{"compound": "tetragonal Sn4Rh(101) surface", "space_group": "P4/nbm", "system": "8.5 Å film", "method": "MS0", "vacuum work function [eV]": 4.38}